Computed values

body-centered tetragonal ZnO
functional: r2SCAN
calculated band gap: 1.20 eV
measured: ZnO (phase not stated): band gap = 3.4 eV (intrinsic, undoped)

Ba₂MgGe₂ (barium magnesium germanide) [Cmcm]
functional: r2SCAN
calculated band gap: 0.00 eV

orthorhombic Bi₂Se₃, H interstitial
functional: r2SCAN+rVV10, against HSE06's band edges
defect's deepest level, from the nearer band edge: 0.36 eV
defect's donor level, below the conduction-band bottom: 0.36 eV
interstitial hydrogen's acceptor level above the valence-band top: 1.18 eV

ZnBa₂TeO₆ [R3̄m]
functional: HSE06
calculated least direct gap: 3.90 eV

TaO₂F [P4/mmm]
functional: r2SCAN+rVV10
magnetic moment: 0.00 μB/atom

Ti₉Al₅N₅ (titanium aluminum nitride) [P3m1], (0001) face
functional: r2SCAN+rVV10
surface energy: 1.25 J/m2

Cu3I2Br [Imm2]
functional: r2SCAN
magnetic moment: 0.00 μB/atom

TaON [Pca2₁]
functional: r2SCAN
bulk modulus: 284 GPa